Calculated properties

HfMoSi (P4/nmm, #129) / r2SCAN / density 10.03 g/cm³ / energy above competing phases 127 meV/atom / cohesive energy 6.17 eV/atom / states at Fermi level 0.57 per eV per atom